DFT results

strained cells' levels (r²SCAN, without spin-orbit coupling) run on SnGe4Te4Se (space group R3m) finished: valence-band deformation potential = 4.0 eV
strained cells' levels (r²SCAN, without spin-orbit coupling) run on Bi2PdO4 (space group P4/ncc) finished: valence-band deformation potential = 2.6 eV
strained cells' levels (r²SCAN, without spin-orbit coupling) run on SnGe2O6 (space group P42/mnm), temperature: 900, bands: hse06, carriers: holes, doping: 19 finished: valence-band deformation potential = 0.5 eV
strained cells' levels (r²SCAN, without spin-orbit coupling) run on wolframite-type magnesium tungstate finished: valence-band deformation potential = 1.6 eV
strained cells' levels (r²SCAN, without spin-orbit coupling) run on ThPtSn (space group F-43m) finished: valence-band deformation potential = 1.6 eV
strained cells' levels (r²SCAN, without spin-orbit coupling) run on rock-salt magnesium selenide (space group Fm-3m) finished: valence-band deformation potential = 1.3 eV
strained cells' levels (r²SCAN, without spin-orbit coupling) run on orthorhombic zinc tin nitride (space group Pna21) finished: valence-band deformation potential = 1.5 eV
strained cells' levels (r²SCAN, without spin-orbit coupling) run on tungsten ditelluride (WTe2) (space group R3m) finished: valence-band deformation potential = 4.2 eV
strained cells' levels (r²SCAN, without spin-orbit coupling) run on RbAgHfTe3 (space group P21/m) finished: valence-band deformation potential = 1.9 eV
strained cells' levels (r²SCAN, without spin-orbit coupling) run on hexagonal antiperovskite Ba3BiN finished: valence-band deformation potential = 1.6 eV
strained cells' levels (r²SCAN, without spin-orbit coupling) run on Zn3Te2Se (space group Imm2), temperature: 900, bands: hse06, carriers: holes, doping: 19 finished: valence-band deformation potential = 2.6 eV
strained cells' levels (r²SCAN, without spin-orbit coupling) run on Hg3BeTe4 (space group P-43m) finished: valence-band deformation potential = 2.4 eV